DFT results

With PBEsol on HSE06 geometries, we obtain for Al substituting for La (AlLa) in A-type La2O3 (charge +1, spin 1/2, about Cs symmetry, nucleus: La with 7 O at 2.32 to 2.67 Å, 2.67 Å from the atom with the most spin) (remark: the isotropic part lacks core polarization) a ¹³⁹La isotropic hyperfine coupling constant of -17.1 MHz and an anisotropic ¹³⁹La hyperfine coupling constant b (A∥ = a + 2b) of 23.7 MHz.